Simulation summary

Ba2SbVO6 [P4/mmm] by PET-OMat-S (machine-learned potential) => K_0 135 GPa
Co2Ni2GeSi3 [Pm] by GGA-PBE => lattice parameter along the a axis 5.271 angstrom, b lattice parameter 3.217 angstrom, c-axis length 5.851 angstrom, ρ_calc 6.565 g/cc, average distance from each atom to its closest neighbor 2.296 angstrom, angle between the a and c axes of the conventional cell 90.07 degrees
SiSn [Fmmm], (010)-plane biaxial strain: -1.2% by PET-OMat-S (machine-learned potential) => minimum optical phonon frequency ω_min at the Γ point (imaginary modes negative) 72.40 cm-1
Co2GeSi [P2_1], +1.8% [010]/[100] shear strain by PW91 => elastic strain energy 1.183 meV/atom, tangential stress 1.800 GPa
AuAlMo2O8 [P2] by SCAN (remark: doubtful: it includes the strain energy of another functional's geometry) => formation energy -1.95 eV/atom
SnPS3, sheet by SCAN => theoretical bandgap 1.81 eV
Sr2PbTiO6 [P4/mmm] by AM05 => minimum optical phonon frequency ω_min at the Γ point (imaginary modes negative) -260.1 cm-1
NbS2, sheet by LDA => density of states within about 0.2 eV of the Fermi energy 0.829 states/eV per atom